Simulation summary

1. Zr2CoPt3Si4 (P-4m2), neutral Si vacancy defect (VSi) (site 2 of 3), 40-atom cell, chemical potentials of the pure elements: PBEsol energy of formation 2.10 eV
2. Zn20S4TeSe15 (P1): DD-RSH-CAM+SOC computed largest energy gap near the Fermi level 2.661 eV, computed energy gap between occupied and unoccupied states 2.661 eV
3. ScFe2Al4 (I4/mmm), Zn substituting for Al, 1 in 16: r²SCAN lattice parameter a 6.443 Å, unit cell dimension c 5.000 Å, doped-site bond distance d_avg, averaged over the 9 nearest neighbours 2.639 Å, ΔV_atom/V_atom 0.019 %
4. NaLiH2Se2 (Pnn2): LDA (remark: doubtful) harmonic mean of the directional hole effective masses 0.890 m_0
5. Pt5Cu4(100) slab (I4/mmm), 16.1 Å thick layer: LDA (remark: doubtful: it includes the strain energy of another functional's geometry) E_surf 2.31 J m-2
6. Co2AuSi4 (R-3m), Ag dopant on an Au site (AgAu), substituted fraction x = 1/4: vdW-DF-C09 (remark: doubtful: it includes the strain energy of another functional's geometry) substitution energy 0.59 eV
7. HfZrS2Te2, neutral Hf-on-Te antisite defect (HfTe) (next to 1 Hf and 2 Zr) in a sheet, 36-atom cell, chemical potentials of the pure elements: r2SCAN+rVV10 energy of formation 4.42 eV
8. LuSc3Nb4Si4 (I4mm): HSE03 computed bandgap energy 0.00 eV